According to DFT-r2SCAN, Bi2O2Se [No. 139] ([100], [001] shear strain component = +1.2%) has a mean NN distance of 2.502 Å, a shortest bond length from O to its first coordination sphere of 2.311 Å and a maximum first-shell O–neighbour separation r_max of 2.332 Å. According to r2SCAN+D3(BJ)+SOC, In3As2 [R-3m] has a V/N of 23.8 Å3/atom. At the GFN1-xTB (tight binding) level, B4NP2As [No. 25] shows a lowest optical phonon frequency at Γ (imaginary shown as negative) of 148.4 cm-1. According to r2SCAN+rVV10, lanthanum indium iron oxide (La2InFeO6) [No. 148] (remark: not the ground state) has an E_form of -2.81 eV per atom. At the DFT-HSE06 level, potassium sodium silver telluride (K3Na2AgTe3) [No. 38] shows a reciprocal of the direction-averaged inverse hole effective mass of 0.549 m_e. At the PET-OMAD-S (machine-learned potential) level, titanium gold telluride (Ti6AuTe2) [No. 189] shows a bulk modulus K of 126 GPa. At the PET-OMat-S (machine-learned potential) level, intermetallic Zr2VAl3 [No. 166] (under uniaxial strain of +1.2% in the [0001] direction) shows a lowest optical phonon frequency at Γ (imaginary shown as negative) of 112.7 cm-1. At the DFT-r2SCAN level, rubidium aluminum fluoride (Rb2AlF6) [No. 164] shows an elastic stiffness c33 of 41.65 GPa, an elastic stiffness c44 of 14.35 GPa, a VRH Poisson's ratio of 0.305, a polycrystalline longitudinal elastic wave velocity vl of 3.691 km/s, a polycrystalline transverse sound velocity of 1.954 km/s and a Debye characteristic temperature from elastic data of 261.7 K.